| Compound | Symmetry | System | Functional | Theoretical energy gap [eV] |
|---|---|---|---|---|
| KNbO3 | P4mm | -2.4% biaxial strain in the (001) plane | WC | 1.6 |
| cubic perovskite AlYO$_{3}$ | Pm-3m | P = 2 GPa | DFT (PBE) | 2.9 |